First-principles data

Al2PAs (space group No. 146), Ge(Al) defect (site 3 of 4), 1 in 16 / HSE06 / net spin magnetic moment per cell: 1 μB / maximum spin magnetic moment on a single atom: 0.109 μB